Within transition-state theory on r2SCAN+rVV10, tricarbonyl(trimethylenemethane)ruthenium adsorbed on a full inhibitor layer of 2,2,6,6-tetramethyl-3,5-heptanedione (enol) (bound by Hthd + OH* → C11H19O2* + H2O; 1.4 per nm²) on amorphous SiO$_{2}$ surface bearing 4.1 OH groups per nm² (1.45 nm² of surface per supercell) (remark: not checked against measurements; one patch of a glass that a learned potential made; the reference layer relaxed to a lower form; the slab has a lower form; with estimated vibrations) is found to have a base-10 logarithm of the rate constant for desorption of the intact molecule in s⁻¹ at 150 °C of 12.3.
HfI4 adsorbed on a full inhibitor layer of aniline (bound by aniline + OH* → C6H6N* + H2O; 4.2 per nm²) on amorphous HfO$_{2}$ surface bearing 6.7 OH groups per nm² (1.19 nm² of surface per supercell) was studied in transition-state theory on ωB97M-V//r2SCAN+rVV10 (remark: not checked against measurements; one patch of a glass that a learned potential made; with estimated vibrations), where its base-10 logarithm of the rate constant for desorption of the intact molecule in s⁻¹ at 150 °C equals 10.5, its base-10 logarithm of the rate constant for desorption of the intact molecule in s⁻¹ at 250 °C equals 12.0 and its base-10 logarithm of the rate constant for desorption of the intact molecule in s⁻¹ at 350 °C equals 12.9.
Within transition-state theory on r2SCAN+rVV10, tetrakis(dimethylamido)hafnium adsorbed on a full inhibitor layer of butylphosphonic acid (bound by BuPO3H2 → PC4H10O3* + ½ H2; 5.7 per nm²), less one molecule per cell, on pristine Ru(0001) (1.57 nm² of surface per supercell) (remark: not checked against measurements; the reference layer relaxed to a lower form; with estimated vibrations) is found to have a base-10 logarithm of the rate constant for desorption of the intact molecule in s⁻¹ at 150 °C of 12.9.
(cyclopentadienyl)tris(dimethylamido)hafnium adsorbed on a full inhibitor layer of diethyl sulfide (bound by Et2S → C4H9S* + ½ H2; 2.7 per nm²) on pristine Cu(111) (1.48 nm² of surface per supercell) was studied in transition-state theory on r2SCAN+rVV10 (remark: not checked against measurements; with estimated vibrations), where its base-10 logarithm of the rate constant for desorption of the intact molecule in s⁻¹ at 150 °C equals 11.6.
Within transition-state theory on r2SCAN+rVV10, tetrakis(dimethylamido)hafnium adsorbed on a full inhibitor layer of hexamethyldisilazane (bound by SiMe3(NHSiMe3) → Si2C6H18N* + ½ H2; 2.0 per nm²) on pristine W(110) (1.48 nm² of surface per supercell) (remark: not checked against measurements; with estimated vibrations) is found to have a base-10 logarithm of the rate constant for desorption of the intact molecule in s⁻¹ at 150 °C of 12.5.
Tricarbonyl(trimethylenemethane)ruthenium adsorbed on a full inhibitor layer of aniline (bound by aniline + OH* → C6H6N* + H2O; 4.5 per nm²) on amorphous Al$_{2}$O$_{3}$ surface bearing 7.2 OH groups per nm² (1.11 nm² of surface per supercell) was studied in transition-state theory on HSE06-D3(BJ)//r2SCAN+rVV10 (remark: not checked against measurements; one patch of a glass that a learned potential made; the slab has a lower form; with estimated vibrations), where its base-10 logarithm of the rate constant for desorption of the intact molecule in s⁻¹ at 150 °C equals 12.9.
Within transition-state theory on rev-vdW-DF2//r2SCAN+rVV10, H2 adsorbed on a full inhibitor layer of hexamethyldisilazane (bound by SiMe3(NHSiMe3) → Si2C6H18N* + ½ H2; 1.7 per nm²) on pristine (100) surface of TiN (1.78 nm² of surface per supercell) (remark: r2SCAN+rVV10 missed its lab check on layers' densities and losses) is found to have a base-10 logarithm of the rate constant for desorption of the intact molecule in s⁻¹ at 150 °C of 11.6, a base-10 logarithm of the rate constant for desorption of the intact molecule in s⁻¹ at 250 °C of 11.5, a base-10 logarithm of the rate constant for desorption of the intact molecule in s⁻¹ at 350 °C of 11.5 and a base-10 logarithm of the rate constant for desorption of the intact molecule in s⁻¹ at 450 °C of 11.4.
Mo(CO)6 adsorbed on a full inhibitor layer of pyridine (bound by pyridine → C5H4N* + ½ H2; 4.6 per nm²) on pristine Mo(110) (1.54 nm² of surface per supercell) was studied in transition-state theory on r2SCAN+rVV10 (remark: not checked against measurements; with estimated vibrations), where its base-10 logarithm of the rate constant for desorption of the intact molecule in s⁻¹ at 150 °C equals 12.5.